Simulation summary

Ga1 Pu1 [Pm-3m, no. 221] was studied in LDA (remark: doubtful), where its energy relative to the I4/mmm structure equals 135.1 meV/atom.
Within r²SCAN-L, Ca1 Ni2 Sb2 [C2/m, no. 12] (remark: doubtful: it includes the strain energy of another functional's geometry) is found to have an energy relative to the I4/mmm structure of -13.95 meV/atom.
NaCl-type SnTe was studied in r2SCAN, where its energy relative to the I4/mmm structure equals -55.06 meV/atom.
Within EAM (force field), Ag3 Pt1 [P63/mmc, no. 194] (P63/mmc starting geometry) is found to have an energy relative to the I4/mmm structure of 232.3 meV/atom.
Within HSE06, Se1 Sn1 [P63mc, no. 186] (remark: doubtful: it includes the strain energy of another functional's geometry) is found to have an energy relative to the I4/mmm structure of 94.68 meV/atom.